| Compound | Space group | Case | Functional | Remark | Energy of the lowest plasmon for the best-conducting or the mean polarisation [eV] |
|---|---|---|---|---|---|
| Ti4ON3 | Pm-3m, No. 221 | - | r²SCAN, for the best-conducting or the mean polarisation | - | 3.18 |
| NaBiMo2O6 | Fm-3m, No. 225 | - | r²SCAN, for the best-conducting or the mean polarisation | - | 2.90 |
| ZrN | P63/mmc | wavelength: 633, thickness: 10 | PBEsol, for the best-conducting or the mean polarisation | above a zero of ε1 at 2.56 eV that is too damped to count | 13.75 |
| YZr4N4 | I4/m, No. 87 | - | r²SCAN+rVV10, for the best-conducting or the mean polarisation | above a zero of ε1 at 3.21 eV that is too damped to count | 14.51 |
| La3BiO4 | P4/mmm, No. 123 | - | r²SCAN, for the best-conducting or the mean polarisation | - | 2.16 |
| Rb2Nb3W3O14F4 | Pmm2, No. 25 | - | r²SCAN, for the best-conducting or the mean polarisation | - | 1.83 |
| TiRuGe | P-62m, No. 189 | - | r²SCAN, for the best-conducting or the mean polarisation | above a zero of ε1 at 1.19 eV that is too damped to count | 20.66 |
| Sr2LaO3 | P-3m1 | - | r²SCAN, for the best-conducting or the mean polarisation | - | 2.10 |
| CuZnSe2 | R3m | wavelength: 633, thickness: 10 | PBEsol, for the best-conducting or the mean polarisation | - | 1.89 |
| GeTeCl2 | P2_1/m, No. 11 | - | r²SCAN+rVV10, for the best-conducting or the mean polarisation | above a zero of ε1 at 1.21 eV that is too damped to count | 4.72 |
| Ca4TlPb3 | R-3m, No. 166 | - | r²SCAN, for the best-conducting or the mean polarisation | above a zero of ε1 at 2.90 eV that is too damped to count | 11.53 |
| WAl2C2O | R3m, No. 160 | - | r²SCAN, for the best-conducting or the mean polarisation | above a zero of ε1 at 0.39 eV that is too damped to count | 7.68 |
| LaAu3In2 | P6_3/mmc, No. 194 | - | r²SCAN, for the best-conducting or the mean polarisation | above a zero of ε1 at 0.70 eV that is too damped to count | 11.46 |
| Li7MgCu4Ge4 | P-43m, No. 215 | wavelength: 633, thickness: 10 | PBEsol, for the best-conducting or the mean polarisation | - | 1.93 |
| SrLa2Bi2O2 | I4/mmm, No. 139 | - | r²SCAN, for the best-conducting or the mean polarisation | - | 2.25 |
| La2Bi2O7 | Fd-3m, No. 227 | - | r²SCAN, for the best-conducting or the mean polarisation | - | 0.91 |